First-principles data

We ran PBE0-D3(BJ)//ωB97X-D3(BJ) on electron-impact ion-pair formation from gas-phase As(SH)2 yielding As(SH)⁺ and SH⁻ (remark: not checked against measurements) and found that its thermochemical threshold energy at 0 K is 8.62 eV.
When the gas-phase ion-pair formation e⁻ + MgEt(OH) → Mg(OH)⁻ + C2H5⁺ + e⁻ is calculated with B2GP-PLYP-D3(BJ)//ωB97X-D3(BJ) (remark: not checked against measurements), the thermochemical threshold energy at 0 K is 9.38 eV.
When the gas-phase electron-impact dissociative ionization Hf(OH) + e⁻ → OH⁺ + Hf + 2e⁻ is calculated with r²SCAN-D4//ωB97X-D3(BJ) (remark: not checked against measurements; an atom's spin-orbit lowering may be too small), the thermochemical threshold energy at 0 K is 18.62 eV.
We ran B2GP-PLYP-D3(BJ)//ωB97X-D3(BJ) on dissociative electron attachment to gas-phase La(NH2)3 producing La(NH2)2⁻ and NH2 (remark: not checked against measurements) and found that its thermochemical threshold energy at 0 K is 3.34 eV.
We ran CCSD(T)//ωB97X-D3(BJ) on the formation of the SiF2Cl⁺/Cl⁻ ion pair in electron collisions with free SiF2Cl2 molecules (remark: not checked against measurements) and found that its thermochemical threshold energy at 0 K is 9.94 eV.
When the gas-phase dissociative electron attachment e⁻ + HfF2(NMe2)2 → HfF(NMe2)2 + F⁻ is calculated with B2GP-PLYP-D3(BJ)//ωB97X-D3(BJ) (remark: not checked against measurements), the thermochemical threshold energy at 0 K is 3.62 eV.
When the gas-phase dissociative ionization e⁻ + Ru(allyl)2(CO)2 → Ru(allyl)2(CO)⁺ + CO + 2 e⁻ is calculated with ωB97M-V//ωB97X-D3(BJ) (remark: not checked against measurements), the thermochemical threshold energy at 0 K is 8.27 eV.
When the gas-phase dissociative electron attachment e⁻ + YCl2(OEt) → YCl(OEt) + Cl⁻ is calculated with B2GP-PLYP-D3(BJ)//ωB97X-D3(BJ) (remark: not checked against measurements), the thermochemical threshold energy at 0 K is 1.73 eV.
We ran ωB97M-V//ωB97X-D3(BJ) on the formation of the LaCl2(C2H4)⁺/Cl⁻ ion pair in electron collisions with free LaCl3(C2H4) molecules (remark: not checked against measurements) and found that its thermochemical threshold energy at 0 K is 7.34 eV.
When the formation of the WOCl3⁺/Cl⁻ ion pair in electron collisions with free WOCl4 molecules is calculated with CCSD(T)//ωB97X-D3(BJ) (remark: not checked against measurements; some of this molecule's thresholds have a large triples correction), the thermochemical threshold energy at 0 K is 7.35 eV.
We ran B2GP-PLYP-D3(BJ)//ωB97X-D3(BJ) on the gas-phase electron-impact dissociative ionization SiF(OH) + e⁻ → F⁺ + Si(OH) + 2e⁻ (remark: not checked against measurements) and found that its thermochemical threshold energy at 0 K is 23.84 eV.
We ran B2GP-PLYP-D3(BJ)//ωB97X-D3(BJ) on the gas-phase dissociative ionization e⁻ + AlBr3(thf) → AlBr3⁺ + THF + 2 e⁻ (thf: tetrahydrofuran) (remark: not checked against measurements) and found that its thermochemical threshold energy at 0 K is 12.01 eV.
When the gas-phase dissociative ionization e⁻ + InMe(OH) → In(OH) + CH3⁺ + 2 e⁻ is calculated with PBE0-D3(BJ)//ωB97X-D3(BJ) (remark: not checked against measurements), the thermochemical threshold energy at 0 K is 10.68 eV.
When the gas-phase dissociative ionization e⁻ + SnMe(CF3) → SnMe⁺ + CF3 + 2 e⁻ is calculated with r²SCAN-D4//ωB97X-D3(BJ) (remark: not checked against measurements), the thermochemical threshold energy at 0 K is 9.15 eV.
We ran r²SCAN-D4//ωB97X-D3(BJ) on formation of a rearranged MoHCl⁺ ion via e⁻ + MoHCl2 → MoHCl⁺ + Cl + 2e⁻ in the gas phase (remark: not checked against measurements) and found that its thermochemical threshold energy at 0 K is 12.35 eV.
We ran B2GP-PLYP-D3(BJ)//ωB97X-D3(BJ) on the gas-phase dissociative ionization e⁻ + AsH2(NEtMe) → AsH(NEtMe)⁺ + H + 2 e⁻ (remark: not checked against measurements) and found that its thermochemical threshold energy at 0 K is 9.31 eV.
When the gas-phase ion-pair formation e⁻ + GeF4(NCMe) → GeF4⁻ + MeCN⁺ + e⁻ (NCMe: acetonitrile) is calculated with r²SCAN-D4//ωB97X-D3(BJ) (remark: not checked against measurements), the thermochemical threshold energy at 0 K is 10.47 eV.
When the gas-phase dissociative ionization e⁻ + W(iPr)F5 → W(iPr)F4 + F⁺ + 2 e⁻ is calculated with B2GP-PLYP-D3(BJ)//ωB97X-D3(BJ) (remark: not checked against measurements), the thermochemical threshold energy at 0 K is 21.67 eV.
When the gas-phase ion-pair formation e⁻ + GaMe(iBu) → Ga(iBu)⁺ + CH3⁻ + e⁻ is calculated with CCSD(T)//ωB97X-D3(BJ) (remark: not checked against measurements), the thermochemical threshold energy at 0 K is 8.68 eV.
When the gas-phase dissociative ionization e⁻ + MoO2Cl2(py) → MoO2Cl2 + pyridine⁺ + 2 e⁻ (py: pyridine) is calculated with PBE0-D3(BJ)//ωB97X-D3(BJ) (remark: not checked against measurements), the thermochemical threshold energy at 0 K is 9.73 eV.
When the gas-phase dissociative electron attachment e⁻ + RhCp(CO)(OH2) → RhCp(OH2)⁻ (as loosely held pieces) + CO is calculated with r²SCAN-D4//ωB97X-D3(BJ) (remark: not checked against measurements), the thermochemical threshold energy at 0 K is 1.94 eV.
When the gas-phase dissociative electron attachment e⁻ + GeCl(NMe2) → GeCl⁻ + NMe2 is calculated with ωB97M-V//ωB97X-D3(BJ) (remark: not checked against measurements), the thermochemical threshold energy at 0 K is 2.05 eV.
We ran r²SCAN-D4//ωB97X-D3(BJ) on the gas-phase dissociative ionization e⁻ + VCp → V⁺ + Cp + 2 e⁻ (remark: not checked against measurements) and found that its thermochemical threshold energy at 0 K is 10.39 eV.
We ran r²SCAN-D4//ωB97X-D3(BJ) on the gas-phase dissociative electron attachment e⁻ + Sn(NEtMe)4 → Sn(NEtMe)3 + NEtMe⁻ (remark: not checked against measurements) and found that its thermochemical threshold energy at 0 K is 1.43 eV.
We ran PBE0-D3(BJ)//ωB97X-D3(BJ) on the gas-phase ion-pair formation e⁻ + ZnCl2(AsH3) → ZnCl(AsH3)⁺ + Cl⁻ + e⁻ (remark: not checked against measurements) and found that its thermochemical threshold energy at 0 K is 7.21 eV.
When gas-phase dissociative attachment (e + ScI2(OH) → OH⁻ + ScI2) is calculated with r²SCAN-D4//ωB97X-D3(BJ) (remark: not checked against measurements), the thermochemical threshold energy at 0 K is 3.94 eV.
We ran B2GP-PLYP-D3(BJ)//ωB97X-D3(BJ) on the gas-phase dissociative electron attachment e⁻ + NMe2Pr → CH2NMe2⁻ + C2H5 (parent molecule: N,N-dimethylpropylamine) (remark: not checked against measurements) and found that its thermochemical threshold energy at 0 K is 3.62 eV.
When the gas-phase dissociative ionization e⁻ + MnMe(CO)2 → Mn(CO)2⁺ + CH3 + 2 e⁻ is calculated with B2GP-PLYP-D3(BJ)//ωB97X-D3(BJ) (remark: not checked against measurements; spin-contaminated), the thermochemical threshold energy at 0 K is 8.28 eV.
We ran ωB97M-V//ωB97X-D3(BJ) on the gas-phase dissociative electron attachment e⁻ + ZrCp2Cl → ZrCp2 + Cl⁻ (remark: not checked against measurements) and found that its thermochemical threshold energy at 0 K is 1.69 eV.
We ran CCSD(T)//ωB97X-D3(BJ) on the gas-phase dissociative electron attachment e⁻ + SnMeI2 → SnI2⁻ + CH3 (remark: not checked against measurements) and found that its thermochemical threshold energy at 0 K is -0.84 eV.
When gas-phase SiCl2⁺ production via e⁻ + SiCl2(OH) → SiCl2⁺ + OH + 2e⁻ is calculated with ωB97M-V//ωB97X-D3(BJ) (remark: not checked against measurements), the thermochemical threshold energy at 0 K is 13.02 eV.
When the gas-phase dissociative ionization e⁻ + SiEt(NMe2)2 → Si(NMe2)2⁺ + C2H5 + 2 e⁻ is calculated with B2GP-PLYP-D3(BJ)//ωB97X-D3(BJ) (remark: not checked against measurements), the thermochemical threshold energy at 0 K is 8.93 eV.